Calculated properties

La2Ir3CuGa4 [#115], +2% biaxial strain in the (110) plane, other dimensions held
functional: optB88-vdW
mean density of states in a window of roughly ±0.2 eV centred on EF: 0.729 states/eV per atom

CoPtAg2Al4 [#99]
functional: PBEsol+SOC
net spin moment: 0.07 μB per atom

Ag5HCl4 [I4/mmm]
functional: PET-MAD-S 1.6 (machine-learned potential)
remark: without LO-TO splitting
maximum zone-center phonon frequency (no LO-TO splitting): 1564 cm-1

La2CoAlO6 [R-3]
functional: MACE-MPA-0 (machine-learned potential)
isotropic shear modulus μ (Hill approximation): 31.34 GPa
VRH-averaged elastic modulus E: 87.43 GPa
C11: 218.6 GPa
C12: 111.9 GPa
C13: 81.45 GPa
C33: 260.8 GPa

CaFeSi2 [Cmcm], on the lattice of CaFeGe2
functional: r²SCAN
net spin moment: 0.00 μB per atom

C20H17N3O3 [P1]
functional: MGGAC
remark: doubtful
conduction-band effective mass: 4.99 mₑ

In5GaP4Sb2 [#8], +1.6% biaxial strain in the (001) plane
functional: r²SCAN
atomic volume: 28.1 Å³/atom

Hf3Sn [#223], on the lattice of Nb3Sn
functional: r²SCAN
mean density of states in a window of roughly ±0.2 eV centred on EF: 0.984 states/eV per atom
isotropic shear modulus μ (Hill approximation): 70.72 GPa
VRH-averaged elastic modulus E: 189.8 GPa
C11: 371.7 GPa
C12: 114.4 GPa
C44: 46.28 GPa

C14H14N4O4 [#2], +3% biaxial strain in the (001) plane, other dimensions held
functional: r2SCAN+rVV10
E_strained − E_unstrained: 2.857 meV atom⁻¹
average in-plane stress (tensile positive): 1.466 GPa

Ti4NbCo5 [#123], -1.6% biaxial strain in the (100) plane
functional: GGA-PBEsol
lattice parameter c: 15.21 angstrom
crystallographic density Dx: 7.606 g/cm³
mean distance to the closest neighbouring atom: 2.509 angstrom
minimum first-shell distance around Ti: 2.439 angstrom
distance from titanium to the furthest atom in its first coordination sphere: 2.529 angstrom
lattice strain perpendicular to the (100) planes: 2.302 %

NaSrRhF6 [#149]
functional: GGA-PBEsol
E_form: -2.63 eV/atom

Co5Ga4Al [#123]
functional: LDA
theoretical band gap: 0.00 eV

RuAu3Al4 [#123]
functional: GGA-PBEsol
E_form: -0.40 eV/atom

YBiIn2O6 [#187]
functional: SevenNet-l3i5 (machine-learned potential)
atomic volume: 15.2 Å³/atom

Ce2AgAuSi2 [#156], -4.5% uniaxial strain along [1-100], other dimensions held
functional: PET-OMat-S (machine-learned potential)
E_strained − E_unstrained: 23.48 meV atom⁻¹
uniaxial stress (tension positive): -7.929 GPa

CaTcF6 [#225]
functional: GAM
atomic volume: 18.7 Å³/atom